Computed values

When the Co-Cu-Al compound CoCuAl2 (P4/mmm, #123) is calculated with r²SCAN, the density of states within about 0.2 eV of the Fermi level is 0.275 states/eV per atom, the mean Fermi velocity is 7.659 10⁵ m/s, the spin polarisation near the Fermi level is 0.39 % and the largest spin moment on one atom is 0.769 μB.